r²SCAN+D4 predicts that Sb₄H₃Cl₉ (Pm, no. 6) has a mean atomic volume of 28.4 A^3/atom.
PBE gives LuHBr (R3̄m, no. 166) a mean atomic volume of 21.1 A^3/atom.